Q: What does CCSD(T)//ωB97X-D3(BJ) give for the gas-phase dissociative ionization e⁻ + InH2(OSiMe3) → InH2 + OSiMe3⁺ (rearranged) + 2 e⁻ (remark: not checked against measurements)?
A: The thermochemical onset at 0 K is 10.28 eV.

Q: What does r²SCAN give for an O atom (bonded to 3 In at 2.11 to 2.16 Å) in In-Ga-Zn oxide (amorphous, 5:1:3 metal atomic ratio) (undefected host, quenched structure no. 1) (remark: such values missed their lab check; a learned potential made the glass)?
A: The C_Q (e²qQ/h) of ¹⁷O is 2.27 MHz and the asymmetry parameter η of the electric field gradient tensor is 0.05.

Q: What does B3LYP-D4/C-PCM give for the first transition state in the aqueous cleavage of the Zn-O bond of Zn(OH)(H2O)2-OZn(OH)(H2O)2 (a cluster model of an oxide of In, Ga, Zn or Sn, such as IGZO or ITO) by H2PO4⁻ (3 further explicit waters, etchant at 1 mol/L, a path on which the metal first binds the new group; at this point: Zn-O forms)?
A: The r(Zn–O_leaving) is 1.966 Å, the imag. freq. (abs. value) is 56 cm-1, the d(Zn–O) of the forming bond is 3.071 Å and the angle between the incoming and leaving groups at the reaction center is 83 degrees.

Task: estimate the r²SCAN with half a core hole result for an O atom (neighbours Zn at 1.86 Å (which has 3 O), Ga at 1.89 Å (4 O), Zn at 1.95 Å (3 O), Zn at 2.17 Å (3 O); 2.7 Å from the defect) at an O vacancy (charge 0; the missing O was bonded to 1 Ga and 2 Zn; nearest metals Zn at 1.6 Å, Ga at 1.6 Å, Zn at 2.2 Å, Zn at 2.6 Å and Ga at 3.3 Å) in amorphous In-Ga-Zn oxide (In:Ga:Zn = 1:3:6) (1 eV broadening, energy scale calibrated to ZnO's measured peak) (remark: not checked against measurements; a learned potential made the glass).
Answer: O K-edge XAS peak cross-section (1st of 4 peaks) 1.23 Mb, O K-edge XAS peak cross-section (peak 2 of 4) 0.87 Mb, σ_peak (O K-edge XAS, peak 3 of 4) 0.79 Mb and photoabsorption cross-section σ at O K-edge peak 4 of 4 0.59 Mb

Task: estimate the r²SCAN molecular dynamics result for one impact of a neutral 6.8 eV Xe atom on bare Pt(111) surface (incident at 30° from the normal, on a line that passes 0.41 Å from Pt at the top and 0.81 Å from Pt 2.3 Å below the top, slab at 0 K, depths below the host's highest atom, negative above it) (remark: one trajectory, not a mean).
Answer: distance from the projectile to the nearest atom at 1.3 fs 4.46 Å, distance from the projectile to the nearest atom at 24 fs 3.92 Å, distance from the projectile to the nearest atom at 44.4 fs 3.49 Å, distance from the projectile to the nearest atom at 65 fs 2.88 Å, distance from the projectile to the nearest atom at 86.5 fs 2.26 Å and distance from the projectile to the nearest atom at 101.9 fs 2.06 Å

Q: What does GGA-PBEsol give for randomly distributed Rh vacancies in RhAl (rhodium aluminide) [Pm-3m, No. 221] (defect-to-lattice-site ratio 2.8:100, corresponding to 6% of the rhodium positions)?
A: The ρ_calc is 7.90 g/cc and the volume dilatation referred to a perfect lattice of as many sites (uncertain by no less than 0.5 percentage points) is -0.6 %.

Q: What does ωB97M-V/SMD//B3LYP-D4 give for Si(OH)F-Si bond cleavage on model Si(100) (edge of a Si10 cage, H caps, etchant: F⁻, solvent: water) (3 extra explicit H2O, [etchant] = 1 M, associative pathway) (remark: this method missed its lab check; in ωB97M-V/SMD it lies below a neighboring minimum, so is no barrier from that side)?
A: The Gibbs free energy of the first transition state (Si-F bond formation) relative to the separated reactants at 25 °C is 12.1 kJ mol⁻¹.

Q: What does PBEsol on HSE06 geometries give for the N_O–V_Al pair in alpha-aluminum oxide (charge -3, spin 1/2, about C1 symmetry, nucleus: Al with 1 N at 1.82 Å and 5 O at 1.89 to 2.01 Å, 1.82 Å from the atom with the most spin)?
A: The quadrupole coupling constant CQ(²⁷Al) is -10.3 MHz and the atomic spin population (Voronoi partitioning) is 0.005 electrons.

Task: estimate the rev-vdW-DF2 result for Ru(0001) with adsorbed CH3C(CH)CHC(CH3)CH2O.
Answer: d(C_ads–Ru_surf), shortest 2.06 Å, d(H_ads–Ru_surf), shortest 1.96 Å, d(O_ads–Ru_surf), shortest 2.10 Å, adsorbate C–H bond length 1.16 Å, d_max(C-C) within the adsorbate 1.53 Å and adsorbate C–O bond length 1.43 Å

Task: estimate the r²SCAN+rVV10 result for a short-circuited Mo(110)/wurtzite Al0.67Sc0.33N(0001)/Mo(110) capacitor (6 cation planes thick, ordered alloy with zigzag chains of the rarer cation, bcc Mo strained to fit the film, abrupt single-domain model, at the interface that the polarization points toward) (remark: not checked against measurements).
Answer: number of contacts from film Sc to electrode Mo, normalized by interface area 15.7 per nm², shortest Sc(film)–Mo(electrode) distance 2.78 Å and mean interfacial bond length between film Sc and electrode Mo 3.44 Å

Q: What does ωB97M-V//PBE0-D3(BJ) give for gaseous GaEt2?
A: The ground-state spin multiplicity, M = 2S + 1 is 2.

Task: estimate the ωB97M-V//ωB97X-D3(BJ) result for the gas-phase dissociation GeMe2(NMe2)⁺ → GeMe(NMe2)⁺ + CH3 (remark: not checked against measurements).
Answer: dissociation energy at 0 K 3.60 eV

Task: estimate the PBE0-D3(BJ)//ωB97X-D3(BJ) result for the gas-phase dissociative electron attachment e⁻ + Ta(NtBu)(NEtMe)2 → Ta(NtBu)(NEtMe)⁻ + NEtMe (remark: not checked against measurements).
Answer: thermochemical onset at 0 K 3.32 eV

Task: estimate the r²SCAN result for an In atom (bonded to 5 O; 3.34 Å from the defect) at an O vacancy (charge +2; the missing O was bonded to 1 In and 3 Zn; nearest metals Zn at 2.0 Å, Zn at 2.0 Å, Zn at 2.3 Å, In at 2.7 Å and In at 3.3 Å) in non-crystalline In-Zn oxide of metal composition In:Zn = 2:1 (remark: such values missed their lab check, which had only other elements; a learned potential made the glass).
Answer: ¹¹⁵In quadrupole coupling C_Q (eQV_zz/h) 195 MHz and asymmetry parameter η of the electric field gradient tensor 0.65

Task: estimate the LAK on r²SCAN geometries result for a Zn atom (bonded to 4 O; 2.47 Å from the defect) at interstitial H (charge -1; as a hydroxyl; nearest metals Ga at 2.4 Å, Zn at 2.5 Å, Ga at 2.7 Å, In at 2.9 Å and Zn at 3.0 Å) in amorphous InGaZnO4 with a low mass density of 5.53 g cm⁻³ (remark: such values missed their lab check; a learned potential made the glass; metals trap two of the electrons, and in HSE06 such forms are almost never as stable as charge +1; includes a lasting rearrangement of the glass).
Answer: QCC C_Q for Zn-67 23.2 MHz

Q: What does HSE06 on r²SCAN geometries give for a Ga atom (bonded to 4 O at 1.83 to 1.90 Å) (the higher in coupling of 2 such) in amorphous In-Ga oxide (In:Ga = 1:1) (defect-free, quenched sample 3) (remark: such values missed their lab check; a learned potential made the glass)?
A: The ⁷¹Ga quadrupolar coupling constant C_Q is 17.7 MHz.

Q: What does rev-vdW-DF2 give for single Zn atom on freestanding 1H-NbS2 monolayer with an S divacancy formed by removing the top and bottom S atoms of one column (at its landing site) (remark: the same calculation in r2SCAN+rVV10 missed its lab check)?
A: The out-of-plane distance from the centre plane of the sheet is 1.99 Å.

Task: estimate the GGA-PBEsol result for Pca2₁ Hf0.5Zr0.5O2 with 3.12% La on cation sites and 1.56% F on anion sites (cell and ions relaxed to zero stress, single Zr16Hf15LaO63F SQS cell, single-domain state, 1 along the long axis, 3 along P measured from the fluorite phase) (remark: not checked against measurements).
Answer: piezoelectric strain constant d33 -2.5 pm/V, piezoelectric strain constant d31 -2.8 pm/V, piezoelectric strain constant d32 -2.2 pm/V, piezoelectric strain constant d15 -3.1 pm/V, piezoelectric strain constant d24 8.8 pm/V and clamped-film piezoelectric coefficient d33,f along c -4.13 pm/V

Task: estimate the binary-encounter-Bethe (BEB) theory on Hartree-Fock orbitals with an ωB97M-V threshold result for gaseous CHClI (name: chloroiodomethyl radical) (remark: not checked against measurements).
Answer: Maxwellian electron-impact ionization rate coefficient at Te = 2 eV 4.8e-16 m³/s, Maxwellian electron-impact ionization rate coefficient at Te = 3 eV 3.3e-15 m³/s, Maxwellian electron-impact ionization rate coefficient at Te = 5 eV 1.8e-14 m³/s and Maxwellian electron-impact ionization rate coefficient at Te = 10 eV 8.4e-14 m³/s

Q: What does HSE06 give for Ti2PbC MAX phase (remark: not checked against measurements)?
A: The ballistic conductance per unit area across the (0001) plane is 0.279 ×10¹⁵ S/m², the ballistic conductance per unit area across the (10-10) plane is 0.698 ×10¹⁵ S/m², the ballistic conductance per unit area across the (11-20) plane is 0.695 ×10¹⁵ S/m², the ballistic conductance per unit area across the (10-11) plane is 0.692 ×10¹⁵ S/m² and the average Sharvin conductance per unit area over all plane orientations is 0.594 ×10¹⁵ S/m².

Task: estimate the rev-vdW-DF2//r²SCAN+rVV10 result for the reaction BuCCH → C6H10* (in which its C bonds to the surface's N; BuCCH = 1-hexyne) on TiN (100), bare (simulation cell cross-section 1.16 nm²) (remark: r2SCAN+rVV10 missed its lab check on barriers).
Answer: activation energy Ea referenced to the adsorbed state 0.72 eV and apparent barrier (transition state vs. separated reactants) -0.07 eV

Task: estimate the r²SCAN ΔSCF result for the S_O–H_i pair in wurtzite zinc oxide (charge +1, atom: O with 1 H at 0.98 Å and 3 Zn at 2.03 to 2.07 Å, 1.0 Å from the defect) (remark: such values missed their lab check).
Answer: change in oxygen 1s binding energy from its perfect-crystal value 2.10 eV, O 1s BE shift due to initial-state effects, relative to the perfect lattice 1.52 eV and final-state contribution to the O 1s core-level shift relative to the perfect crystal 0.58 eV

Task: estimate the r²SCAN+rVV10 result for the reaction SiH2Cl* → SiHCl* + H* (decomposition of an adsorbed fragment; the group's H moves to a surface Si atom that is three or more bonds from its site, and its Si atom bonds to a surface C atom that is two bonds from its site) at the two atoms of one dimer (Si-SiH2Cl and Si-Cl) on otherwise clean Si(001)-2×1, with one C atom in the nearest like top site that isn't bonded to the site (2.36 nm² cell) (remark: the reference surface relaxed to a lower form).
Answer: H-Si bond length of the newly formed bond in the product 1.49 Å and Si-C bond length of the newly formed bond in the product 1.92 Å

Task: estimate the r²SCAN+rVV10//rev-vdW-DF2 result for CO2(ads) → CO(ads) + O(ads) on Al-terminated θ-phase CuAl2(001) (remark: the same calculation in rev-vdW-DF2 missed its lab check; the surface itself rearranges; the saddle is mainly another motion than the bond's breaking).
Answer: activation barrier relative to the adsorbed reactant 0.58 eV and saddle-point energy with respect to the gaseous reactant -1.13 eV